Simulation summary

Si(110) slab with H atoms on the remaining surface sites, band of the scissor of SbH2 bonded to Si (one mode per cell) at the reacting site after the step SbH3(g) → SbH2* + H* (at two bonded surface atoms (bare Si and bare Si)), 1.3 nm² cell / r2SCAN+rVV10 (remark: the product may have lower forms) / band position (harmonic approximation): 814 cm^-1 / harmonic freq. (deuterated, H → D): 578 cm^-1
planar-constrained hexagonal h-Al₀.₇₅Sc₀.₂₅N with 8.33% of the cations replaced by Lu, stress-free, one quasi-random Al32Sc12Lu4N48 cell / r2SCAN+rVV10 (remark: not checked against measurements) / a-axis lattice constant: 3.444 Å / c-axis lattice parameter: 4.319 Å
amorphous SiO₂ film surface with an areal OH density of 4.1/nm², reaction O-H* + Ru(tmm)(CO)3 → O-Ru(CO)3(tmm·H)* (Ru(tmm)(CO)3 = tricarbonyl(trimethylenemethane)ruthenium) at a full inhibitor layer of 1,2,4-triazole (bound by triazole + OH* → C2H2N3* + H2O; 3.4 per nm²), 1.45 nm² cell, gas at 10 Pa / transition-state theory on ωB97M-V//r2SCAN+rVV10 (remark: not checked against measurements; an unconfirmed saddle; one patch of a glass that a learned potential made; the product can fall back, so it assumes a further step that takes 1 s; the slab has a lower form; with estimated vibrations) / log10 of the net rate per site in s⁻¹ at 150 °C, ignoring competing reactions: -31.9 / log10 of the net rate per site in s⁻¹ at 250 °C, ignoring competing reactions: -28.5 / log10 of the net rate per site in s⁻¹ at 350 °C, ignoring competing reactions: -26.3
low-density a-InGaZnO₄ (ρ = 5.53 g/cm³), Zn atom (neighbours O at 1.93, 1.96, 1.99 and 2.11 Å; H at 1.72 Å; nearest metal Ga at 2.67 Å; 1.72 Å from the defect) at interstitial H (charge 0; as H on metal; nearest metals Zn at 1.7 Å, Zn at 1.7 Å, Ga at 3.0 Å, Zn at 3.3 Å and In at 3.4 Å) / LAK on r2SCAN geometries (remark: a learned potential made the glass; the structure isn't a minimum in HSE06; the isotropic part lacks core polarization; this form is never the stable one in HSE06) / isotropic part of the ⁶⁷Zn hyperfine interaction: -42.8 MHz / ⁶⁷Zn hyperfine coupling Axx (smallest-magnitude principal value): -32.6 MHz / intermediate-magnitude ⁶⁷Zn A-tensor principal component: -34.2 MHz / ⁶⁷Zn HFC tensor principal value of greatest magnitude: -61.6 MHz
bare Ru(0001), tricarbonyl(1,3-cyclohexadiene)ruthenium adsorbed, 1.01 nm² cell / transition-state theory on r2SCAN+rVV10 / Arrhenius desorption activation energy of the intact molecule at 250 °C: 4.22 eV / log10 of the frequency factor for molecular desorption in s⁻¹ at 250 °C: 20.9 / log10 of the first-order rate constant for molecular desorption in s⁻¹ at 150 °C: -29.4 / log10 of the first-order rate constant for molecular desorption in s⁻¹ at 250 °C: -19.8 / log10 of the first-order rate constant for molecular desorption in s⁻¹ at 350 °C: -13.3 / log10 of the first-order rate constant for molecular desorption in s⁻¹ at 450 °C: -8.6
freestanding (100)-oriented monoclinic HfO₂ (P21/c) thin film with a thickness of 8 cation layers, bare / r2SCAN+rVV10 (remark: not checked against measurements) / effective coordination number (ECN) in cation layer 1 from the surface, top and bottom averaged: 5.3 / effective coordination number (ECN) in cation layer 2 from the surface, top and bottom averaged: 6.7 / effective coordination number (ECN) in cation layer 3 from the surface, top and bottom averaged: 6.8 / effective coordination number (ECN) in cation layer 4 from the surface, top and bottom averaged: 6.8
Cu in Fm3̄m, free-standing 0.72 nm thick (100) film, 4 atomic layers, with 7.8 H atoms/nm² adsorbed in an ordered layer on the top face, 300 K, current along [011] / r2SCAN (remark: not checked against measurements) / conductance per unit width in the ballistic limit: 6.04 G₀/nm / ballistic conductance per unit cross-sectional area: 0.655 ×10¹⁵ S/m² / ballistic conductance per area normalized to the bulk value: 0.557 / relative conductivity σ/σ_bulk (constant-τ approximation, same τ for both): 0.364 / ballistic conductance normalized to the clean-film value in the same crystallographic direction: 0.533
bare TiSi₂ (001) substrate (C54 phase), surface Ti atom (bonded to 8 Si, and to C of the adsorbate; 0.1 Å below the adsorbate-free surface's top heavy atom) beside reacted GaMe3 (split into C2H6Ga (on Si and Ti) and CH3 (on Si and Ti)), coverage 0.64 per nm² / r2SCAN on r2SCAN+rVV10 geometries (remark: the thin slab distorts; the surface is metastable, as it has a lower form; other products may be lower) / ground-state Bader charge of Ti: 1.21 e / Bader charge of Ti with the core hole (hole charge included): 0.81 e
CH₃* on Si-terminated TiSi(210) (cell axes b < c < a) / rev-vdW-DF2 (remark: this method missed its lab check) / E_ads (negative if bound): -2.07 eV / formation energy with CH₄(g) and H₂(g) as reference states: 0.39 eV
H₂* → 2 H* on Cp-precovered Rh(111) (2.5 Cp/nm²), 1.57 nm² cell / harmonic transition-state theory on RPBE//rev-vdW-DF2 / log10 of the site-normalized backward rate constant in s⁻¹ at unit coverages, 300 °C: 7.9 / log10 of the unblocked reaction probability per gas-surface encounter at 300 °C (no blocking by the layer): -2.7
gas-phase electron-impact dissociative ionization e + PtO₂ → PtO⁺ + O + 2e / r2SCAN-D4//ωB97X-D3(BJ) (remark: not checked against measurements) / thermochemical onset at 0 K: 15.10 eV
(213̄2) twinning boundary in the AlB₂-type phase of TiB₂ / PBEsol + Landauer transport (remark: the same calculation in r2SCAN missed its lab check on pure metals' clean boundaries) / specific resistance (resistance × area): 3.19 fΩ m² / electron reflection coefficient R (mean): 51.4 % / areal Landauer conductance: 0.1612 ×10¹⁵ S/m²
La/Ta co-substituted Pca2₁ Hf₀.₅Zr₀.₅O₂ (La on 6.25% of cation sites, Ta on 6.25% of cation sites), stress-free, one quasi-random Hf14Zr14La2Ta2O64 cell, single domain, axis 1 the long one and 3 along the polarization as counted from fluorite / HSE06 (remark: not checked against measurements) / stiffness tensor element c44: 88 GPa / stiffness tensor element c55: 77 GPa / stiffness tensor element c66: 117 GPa
antiparallel stack of one upper SnS₂ layer and one lower GaSe layer with the AbbA BaC stacking pattern, sites lettered from the bottom, anions in capitals, strained to a common lattice / rev-vdW-DF2 (remark: not checked against measurements; sensitive to the choice of valence shells) / interlayer separation measured between the facing planes of atoms: 3.090 Å
the reaction CH3NC* → CH2NC* + H* on Mo(111) / RPBE//rev-vdW-DF2 (remark: not checked against measurements) / ΔE of reaction with adsorbates at infinite separation: 0.06 eV
hydroxyl-terminated α-Al₂O₃(0001) at a bridging OH coverage of 15.3 nm⁻², C atom (in C9H24HfN3; bonded to 3 H and N; one of 3 alike) of the adsorbed product of the step O-H* + Hf(NEtMe)4 → O-Hf(NEtMe)3* + HNEtMe, coverage 0.73 per nm² / r2SCAN ΔSCF on r2SCAN+rVV10 geometries (remark: its lab check passed, but had no case like this; the product may have lower forms) / C 1s XPS peak position on a binding-energy scale zeroed at the adsorbate-free surface's vacuum level and calibrated with one measured line: 289.27 eV
gas-phase reaction Hf(MeCp)(NMe2)3 → Hf(MeCp)H(NMe2)2 + MeN=CH2 / transition-state theory on PBE0-D3(BJ) (remark: not checked against measurements) / log10 of the first-order rate coefficient at the high-pressure limit, in s⁻¹, at 200 °C: -10.2 / log10 of the first-order rate coefficient at the high-pressure limit, in s⁻¹, at 300 °C: -6.3 / log10 of the first-order rate coefficient at the high-pressure limit, in s⁻¹, at 400 °C: -3.4
monoclinic ZrO2 in P21/c, Te on O's site, charge 0, on the O site with 3 Zr at 2.05 to 2.16 Å / r2SCAN (remark: such values missed their lab check) / O 1s XPS binding energy shift from the pristine host (initial-state approximation, one atom 2.7 Å away from the defect center): -0.23 eV / O 1s XPS binding energy shift from the pristine host (initial-state approximation, one atom 2.8 Å away from the defect center): -0.25 eV / initial-state O 1s ΔBE referenced to the defect-free host (1 atom, distance to defect center 2.9 Å, algebraic minimum over 2 nonequivalent sites at that distance): -0.18 eV / average initial-state O 1s core-level shift (CLS, binding-energy scale) from pristine bulk for 2 atoms in the shell 2.9 Å from the defect center, higher in value of the shell's 2 environments: -0.06 eV / initial-state O 1s ΔBE referenced to the defect-free host (1 atom, distance to defect center 3.0 Å, algebraic minimum over 2 nonequivalent sites at that distance): -0.14 eV / average initial-state O 1s core-level shift (CLS, binding-energy scale) from pristine bulk for 2 atoms in the shell 3.0 Å from the defect center, higher in value of the shell's 2 environments: 0.03 eV
Ga₂O₃ in C2/m, β-gallia-type structure, axes b < c < a, β = 104°, in tension along [001], other stresses relaxed / r2SCAN / lowest phonon frequency at 7.5% tensile strain (small-supercell wavevectors, translational modes excluded, negative if imaginary): 3.17 THz
W₂C in P3̄1m, Mo hopping between interstitial positions / optB86b-vdW on r2SCAN geometries (remark: not checked against measurements) / migration energy in the (001) plane: 0.89 eV / activation energy for migration in three dimensions: 1.17 eV / dissolution energy of Mo at the rate-limiting saddle point (reference: bulk molybdenum): 6.51 eV
SrTl₂ in P6₃/mmc, r2SCAN structure / HSE06 / ρ₀λ product along a (constant mean free path approximation): 44.2 ×10⁻¹⁶ Ω m² / ρ₀λ product along c (constant mean free path approximation): 47.3 ×10⁻¹⁶ Ω m² / resistivity × mean free path (constant MFP, based on direction-averaged conductivity): 45.2 ×10⁻¹⁶ Ω m²
4H-SiC, Ni at the Si position (NiSi), on the hexagonal site of Si, net spin 3 μB at charge -1 and 2 μB at charge -2 / HISS (remark: this method missed its lab check) / (-/2-) double acceptor level above the valence band: 2.36 eV / (-/2-) double acceptor level below the conduction band: 1.32 eV
1L-MoS₂ after S → Cl exchange of 5.7 S per nm², removal of one surface atom as MoCl5(g), 1.40 nm² cell / HSE06//r2SCAN+rVV10 (remark: not checked against measurements; a rebuilt layer, which a real surface needn't reach; an upper bound) / removal energy at the easiest site found, with any ligands taken from the surface: 11.35 eV
boron–lanthanum neutral-atom pair in isolation, lowest electronic state found, head-on collision, by centre-of-mass energy / scalar-relativistic ωB97M-V (remark: not checked against measurements) / distance of closest approach at 1000 eV: 0.4142 Å / distance of closest approach at 3000 eV: 0.2611 Å